First-principles data

Compound & Symmetry & Case & experiment & Functional & Result \\
\hline
MgZn₄S₅ (magnesium zinc sulfide) & I-4, #82 & - & - & DFT-PBEsol & calculated minimum direct band gap 2.312 eV \\
SnSi₃ (tin silicide) & R3m, #160 & - & - & QSGW & calculated minimum direct band gap 1.182 eV \\
LiAgGa₂S₄ (lithium silver gallium sulfide) & I-42m, #121 & +2.4% biaxial strain in the (001) plane & - & DFT-HSE06 & calculated minimum direct band gap 2.387 eV; strain energy 6.459 meV atom⁻¹; average in-plane stress (tensile positive) 2.031 GPa \\
Al1 B1 O4 Zn1 & I-4, #82 & at 12 GPa & - & DD-r2SCANH & calculated minimum direct band gap 8.773 eV \\
SrC₂ (strontium carbide) & C2/m, #12 & - & - & DFT (LDA) & calculated minimum direct band gap 2.389 eV \\
LiCuTe & F-43m & - & - & DD-r2SCANH & calculated minimum direct band gap 2.146 eV \\
CuCdScS₃ (copper cadmium scandium sulfide) & Cm, #8 & on the lattice of CuCdGaS3 & - & TASK & calculated minimum direct band gap 1.992 eV \\
cubic AlSb & - & +0.75% shear strain between [110] and [001] & AlSb (F-43m): smallest direct gap 2.22 eV (single crystal, 300 K, p-type, electroreflectance) & DFT (LDA) & calculated minimum direct band gap 1.484 eV \\
CdHg₄Te₅ (cadmium mercury telluride) & I-4, #82 & - & Hg0.8Cd0.2Te (alloy, F-43m): band gap 0.16 eV (298 K, optical absorption) & DFT-HSE06 & calculated minimum direct band gap 0.221 eV \\
O1 P1 Y1 Zn1 & R-3m, #166 & - & - & DFT-r2SCAN & calculated minimum direct band gap 1.665 eV \\
Al3 As2 P1 & I-4m2, #119 & - & - & evGW@r2SCAN & calculated minimum direct band gap 2.862 eV \\
Ag1 Cd1 Cu1 Se4 Si1 & I-4, #82 & +3.6% uniaxial strain along [110], other dimensions held & - & DFT-r2SCAN & calculated minimum direct band gap 0.466 eV \\